Computed values

| Formula | Symmetry | Case | Theory | Remark | Result | lab value |
|---|---|---|---|---|---|---|
| CdCl$_{2}$ (cadmium chloride) | R-3m, rhombohedral | - | DFT (LDA) | - | mean electronic relative permittivity 3.627; long-wavelength refractive index (mean over directions) 1.904; birefringence (extraordinary less ordinary index) -0.187 | refractive index 1.85 (at 589 nm, middle principal value) |
| BiAs$_{3}$Se$_{2}$Te$_{4}$ | - | freestanding sheet | DFT (LDA) | - | calculated smallest direct gap 0.852 eV | - |
| SrGdCuO4 | I4mm | - | DFT (LDA) | - | lattice constant a 3.719 Å; lattice constant c 11.98 Å; density 7.466 g/cm³; mean distance to the nearest neighbour 2.032 Å | - |
| Ba$_{2}$ZrTiO$_{6}$ | P4/mmm, tetragonal | uniaxial strain ε = +2% along [110] | PET-MAD-S 1.6 (machine-learned potential) | - | energy relative to the unstrained cell 4.326 meV/atom; uniaxial stress, positive in tension 4.956 GPa | - |
| Al$_{3}$B$_{3}$N$_{5}$As | P3m1, trigonal | same cell size and shape as Al$_{3}$B$_{3}$N$_{5}$P | rev-vdW-DF2 | doubtful: the cells may differ in a second way, such as a distortion that only some of them made, so their differences needn't come from the stated change | mean distance to the nearest neighbour 1.765 Å; mean distance from the As site to its 3 nearest neighbours 2.152 Å | - |
| Nb2SSe3 | P-6m2 | +1.5% biaxial strain in the (0001) plane | DFT-r2SCAN | doubtful | density of states within about 0.4 eV of the Fermi level 0.697 states/eV per atom | - |
| Co$_{3}$NiSb$_{3}$As$_{5}$ | Pm, monoclinic | - | DFT-r2SCAN | - | density of states within about 0.4 eV of the Fermi level 0.326 states/eV per atom | - |
| Nb2MnCo3 | P63/mmc | - | rSCAN | - | calculated band gap 0.0 eV | - |
| PbO | Cmce | - | DFT (LDA) | - | calculated band gap 1.6 eV | PbO (α, P4/nmm): band gap 1.96 eV (direct) |
| CrZr$_{4}$NbN$_{6}$ | P-3m1, trigonal | - | DFT (LDA) | - | net moment 0.2 μB per atom | - |
| TiSSe | - | freestanding sheet | DFT (LDA) | doubtful | work function 5.5 eV | - |
| Ba$_{2}$SnTiO$_{6}$ | Fm-3m, cubic | uniaxial strain ε = +2% along [001] | DFT-PBEsol | - | density 6.607 g/cm³; mean distance to the nearest neighbour 2.165 Å; shortest distance from Sn to its first shell of neighbours 2.073 Å; longest distance from Sn to its first shell of neighbours 2.120 Å; mean transverse strain -0.487 % | - |
| AgCoO$_{2}$ (silver cobalt oxide) | P6$_{3}$mc, hexagonal | - | DFT-PBE | - | volume 11 Å³ per atom | - |
| MgCd$_{2}$Zn$_{2}$Te$_{5}$ | Imm2, orthorhombic | - | DFT (LDA) | - | mean electron mass 0.09 electron masses | - |
| Pb$_{2}$SnTiO$_{6}$ | Pmm2, orthorhombic | - | DFT-r2SCAN | - | mean electron mass 0.60 electron masses | - |
| YSbO$_{4}$ | I4$_{1}$/amd, tetragonal | - | DFT-PBEsol | doubtful | hole mass (harmonic mean over directions) 1.734 m_e | - |